DFT results

r2SCAN meta-GGA run on Bi2TeO6 (Aea2, orthorhombic), -1.5% equibiaxial strain in (001) finished: theoretical smallest direct gap = 2.068 eV
HSE06 hybrid DFT run on rock-salt indium monoselenide finished: density of states within about 0.2 eV of the Fermi level = 0.459 states/eV per atom, mean Fermi velocity = 8.800 10⁵ m/s